compound & symmetry & system & functional & result \\
\hline
Fe$_5$YB$_2$ & Immm & - & DFT (r2SCAN) & shear modulus of elasticity 102 GPa; Young's modulus 256 GPa \\
Sc$_3$AsTe$_3$ & I4$_1$32 & - & r2SCAN+rVV10 & ΔH$_f$ -1.47 eV/atom \\
CuHgSe2 & I-42d & - & DFT (r2SCAN) & shear modulus of elasticity 14 GPa; Young's modulus 38 GPa \\
Fe2TcAl & Fm-3m & (111) surface & DFT (r2SCAN) & surface energy per unit area 2.51 J/m2 \\